First-principles data

Formula  Symmetry  System  Theory  Calculated width of the largest electronic gap close to E_F [eV]  Calculated HOMO-LUMO energy gap ΔE_HL [eV]
TiSi2C3  P3m1  neutral Si-on-C antisite (next to 4 Si), 54-atom cell  TASK  0.967  0.967